Calculated properties

According to PBE+D3(BJ), ordered InP0.5As0.5 [P-4m2, #115] has a volume per atom of 27 Å^3/atom.